Simulation summary

Q: What does optB88-vdW//rev-vdW-DF2 give for Rh(MeCp)(chd) adsorbed on Rh(211) precovered with 11.2 H per nm² (1.78 nm² cell, chd: 1,3-cyclohexadiene) (remark: the same calculation in rev-vdW-DF2 missed its lab check on clean surfaces; an adsorbate's ring lies on the surface, and has nearly left its metal)?
A: The adsorption energy (negative if bound) is -2.21 eV and the change in adsorption energy from the clean surface (positive if weaker) is 0.87 eV.

Q: What does HISS give for O_{i} in ferroelectric orthorhombic HfO2 (M_tot = 1 μ_B at q = +1, M_tot = 0 μ_B at q = 0) (remark: one charge is never the lowest (negative U); this method missed its lab check)?
A: The transition level above valence band (+1/0) is 1.23 eV and the transition level below conduction band (+1/0) is 5.74 eV.

Q: What does rev-vdW-DF2 give for the band of the Ti-Cl stretch of Cl bonded to Ti (mixed with the symmetric Ru-Ti stretch of Ti bonded to Cl and three Ru; one mode per cell) at the reacting site after the step TiCl2* → TiCl* + Cl* (earlier: TiCl4 dissociates at its bond to Cl, then the fragment gives Cl to the face) on adsorbate-free Ru(0001) (in-plane cell area of 1.0 nm²) (remark: not checked against measurements; the product may have lower forms)?
A: The infrared intensity (per cell, field normal to the surface) is 58 km/mol.

Q: What does DFT (r2SCAN) give for a Zn atom (bonded to 4 O; 3.21 Å from the defect) at an O vacancy (charge 0; the missing O was bonded to 4 Zn; nearest metals Zn at 1.7 Å, Zn at 1.8 Å, Zn at 1.9 Å, Zn at 2.1 Å and Zn at 3.2 Å) in amorphous In-Zn-O with In:Zn = 1:5 (remark: not checked against measurements; a learned potential made the glass; it may ionize in a larger cell; with the core hole its sign may differ)?
A: The initial-state Zn 1s binding-energy shift (relative to its element's mean in the defect-free film) is 0.07 eV and the initial-state Zn 1s binding-energy shift (relative to the same atom without the defect) is 0.00 eV.

Task: estimate the LAK on r²SCAN geometries result for a Zn atom (neighbours O at 1.96, 1.99 and 2.10 Å; H at 1.57 Å; nearest metal Zn at 2.59 Å; 1.57 Å from the defect) at interstitial H (charge -1; as H on metal; nearest metals Zn at 1.6 Å, Zn at 2.0 Å, Zn at 3.2 Å, Ga at 3.2 Å and Zn at 3.5 Å) in amorphous Ga-Zn-O with Ga:Zn = 1:1 (remark: such values missed their lab check; a learned potential made the glass; usually not the lowest form at this charge).
Answer: quadrupole coupling C_Q of ⁶⁷Zn -32.1 MHz and field-gradient asymmetry η 0.89

Task: estimate the PBEsol on r²SCAN geometries result for Os_{N} in HfN [Fm-3m] (remark: not checked against measurements).
Answer: solution energy (against bulk Os and N2) 8.77 eV

Q: What does rev-vdW-DF2 with HSE06 band edges give for Li on In's site in wurtzite InN [P63mc] (with the pure elements as reservoirs) (remark: an unsure finite-size correction; not checked against measurements)?
A: The formation energy with Fermi level in mid gap is 1.28 eV and the most stable charge with Fermi level in mid gap is 2 e.

Q: What does optB86b-vdW on r²SCAN geometries give for Pt_{Zr} in Zr [P6_3/mmc] (remark: not checked against measurements)?
A: The solution energy (against bulk Pt) is -1.30 eV.

Task: estimate the DD-r²SCAN result for the (v_{Ge} + v_{Ge}) complex in α-Ge (lowest-energy structure taken separately for each charge) (remark: the spin is unsure).
Answer: relaxation volume (charge -2, Fermi level at the valence band top) -28.7 Å³, relaxation volume (charge -2, Fermi level at the conduction band bottom) -44.1 Å³, slope of the formation energy with tensile biaxial strain in the (001) plane (charge -2, Fermi level at the valence band top) 172 meV/%, slope of the formation energy with tensile strain under uniaxial stress along [110] (charge -2, Fermi level at the valence band top, minimum over orientations) 62 meV/% and slope of the formation energy with tensile strain under uniaxial stress along [110] (charge -2, Fermi level at the valence band top, maximum over orientations) 107 meV/%

Q: What does r²SCAN on HSE06 geometries give for the (Hf_{La} + H_{i}) complex in hexagonal La2O3 (charge -1, spin 1/2, about Cs symmetry, nucleus: Hf with 5 O at 2.05 to 2.12 Å and 1 H at 2.10 Å, part of the defect, 4.13 Å from the atom with the most spin) (remark: hardly checked against measurements for such a metal; a lower, rearranged state exists; the cell is far too small for this state; the isotropic part lacks core polarization)?
A: The isotropic ¹⁷⁷Hf hyperfine coupling a is 11.1 MHz and the axial ¹⁷⁷Hf hyperfine coupling b (A∥ = a + 2b) is 0.34 MHz.

Q: What does DFT (r2SCAN) give for an additional O atom in a-TaC (in the deepest energy well of each simulation box, averaged over boxes) (remark: a most stable site has a host atom moved to another place, and a lower one may have been missed; a learned potential made the glass)?
A: The coordination number of O is 3.3.

Task: estimate the HSE06 on r²SCAN geometries result for an O atom (bonded to 3 In and 1 Zn; 2.71 Å from the defect) at an O vacancy holding two H (charge 0; as two H on metals; the missing O was bonded to 3 In; nearest metals In at 1.9 Å, In at 2.3 Å, In at 2.4 Å, Zn at 3.2 Å and Zn at 3.3 Å) in amorphous In-Zn-O with In:Zn = 1:1 (remark: such values missed their lab check; a learned potential made the glass; includes a lasting rearrangement of the glass; the sign means little, as η is near 1).
Answer: quadrupole coupling C_Q of ¹⁷O -1.82 MHz

Q: What does ωB97M-V/SMD//B3LYP-D4 give for the second transition state in the aqueous cleavage of the Hf-O bond of Hf(OSiH3)2(OH)-OSiH3 (a cluster model of Hf silicate) by H3PO4 (3 further explicit waters, etchant at 1 mol/L, a path on which the metal first binds the new group; at this point: 2 H transfers)?
A: The Hf-O Wiberg bond order (bond to the leaving group) is 0.50, the intrinsic atomic orbital charge on the central Hf is 1.73 e and the intrinsic atomic orbital charge on the leaving O is -0.88 e.

Task: estimate the r²SCAN+rVV10 result for a shorted capacitor of polar (Pca21) ZrO2 (001) between W(110) electrodes (8 cation planes thick, bcc W strained to fit the film, abrupt single-domain model, polarization counted from cubic fluorite, with 1/2 O removed and 1/2 F added for each outermost cation at its top interface, polarized away from the top interface) (remark: not checked against measurements).
Answer: out-of-plane zero-field polarization of the structure in the film's middle (counted from cubic fluorite) 58.9 μC/cm², electric displacement field in the film's middle 60.3 μC/cm², out-of-plane strain in the film's middle (relative to the bulk at the same in-plane lattice) -0.3 % and mean out-of-plane polar cation-anion offset in the bulk 0.29 Å

Task: estimate the r²SCAN+rVV10 result for the reaction OH* + H2O2 → OOH* + H2O (surface group's replacement) on hydroxylated rutile SnO2(110) with 4.7 terminal and 4.7 bridging OH groups per nm² (A = 1.29 nm² per surface cell) (remark: sensitive to the slab's thickness).
Answer: Bader charge of the reacting Sn atom at the transition state 2.55 e and Bader charge of the reacting H atom at the transition state 0.64 e

Task: estimate the harmonic transition-state theory on optB88-vdW//rev-vdW-DF2 result for the reaction TaCp(CO)4* → Ta(cyclo[CCHCHCHCH])(CO)4* + H* on N-terminated ε-TaN(10-11) (remark: the same calculation in rev-vdW-DF2 missed its lab check on barriers; an adsorbate's ring lies on the surface, and has nearly left its metal; a lower path, on which other bonds change too, may exist).
Answer: log10 of the backward rate constant in s⁻¹ (300 °C, per site at unit coverages) -4.2

Q: What does HSE06 ΔSCF on r²SCAN geometries give for the (Ti_{Hf} + v_{Hf}) complex in hafnon (HfO4Si) (charge 0, atom: Ti with 7 O at 1.84 to 2.18 Å, part of the defect) (remark: such values missed their lab check, which had only other elements)?
A: The core-level Ti 2p binding-energy shift (relative to Ti on Hf's site at charge 0) is -0.31 eV.

Q: What does r²SCAN ΔSCF on r²SCAN+rVV10 geometries give for an O atom (in O3Ru; bonded to Ru) of reacted RuO4 (split into O2Ru (on Ge and Si), O (on Si) and O (on Ge and Si)) on Si0.5Ge0.5(100), with OH on each dimer's Si and H on its Ge, on alternate sides of the row (coverage 0.82 per nm²) (remark: not checked against measurements; one random arrangement of the alloy; other products may be lower)?
A: The initial-state part of the O 1s shift (relative to O bonded to Ru in gaseous RuO4) is -1.65 eV.

Task: estimate the DFT (r2SCAN) result for crystalline silicon (Fd-3m) with 3.9×10²⁰ cm⁻³ of lead impurities occupying 0.781% of the lattice sites (neutral dopants on a regular lattice, r2SCAN cell of the dopant-free crystal).
Answer: mean linear lattice strain if the cell were freed 0.191 % and linear lattice strain per dopant density 4.92 Å³

Task: estimate the HSE06 on r²SCAN geometries result for an extra Pt atom in hydrogenated amorphous silicon nitride (SiN:H) with 20% H (mean over cells' lowest sites) (remark: not checked against measurements; the glass is a bond-switching model; charge or spin leaves the guest in some cells; this method may prefer other sites; the guest binds to a flaw of the glass in some cells).
Answer: transition level above valence band (+4/+2) 0.08 eV

Task: estimate the r²SCAN+rVV10 result for SiHMe3 adsorbed on α-cristobalite SiO2(101) with 4.9 F per nm² (not dissociated, surface concentration 0.61E14 cm-2).
Answer: net Bader charge on the adsorbate 0.03 e and vacuum level shift on adsorption -0.19 eV

Task: estimate the rev-vdW-DF2 result for the reaction CH2NH2* → CH2* + NH2* on Al-terminated Ni2Al3(10-11) (remark: this method missed its lab check).
Answer: activation barrier from the adsorbed reactant 1.39 eV

Task: estimate the binary-encounter-Bethe (BEB) theory on G0W0 levels//ωB97X-D3(BJ) result for gaseous Mn(CO)5 (name: pentacarbonylmanganese) (remark: not checked against measurements).
Answer: peak total electron-impact ionization cross section 18.7 Å² and electron energy at the peak of the ionization cross section 96 eV

Q: What does r²SCAN+rVV10 give for a ferroelectric Pca2_1 Hf0.5Zr0.5O2(001) film sandwiched between Mo(110) electrodes under short-circuit conditions (8 cation planes thick, ordered alloy, bcc Mo strained to fit the film, abrupt single-domain model, polarization counted from cubic fluorite, with Mo in place of all the outermost cations and 1 O added for each outermost cation at its top interface, polarized toward the top interface, planes counted from the interface that the polarization points away from) (remark: not checked against measurements)?
A: The out-of-plane polar cation-anion offset in cation plane 2 is 0.30 Å, the out-of-plane polar cation-anion offset in cation plane 3 is 0.31 Å, the out-of-plane polar cation-anion offset in cation plane 4 is 0.32 Å, the out-of-plane polar cation-anion offset in cation plane 5 is 0.32 Å, the out-of-plane polar cation-anion offset in cation plane 6 is 0.33 Å and the out-of-plane polar cation-anion offset in cation plane 7 is 0.35 Å.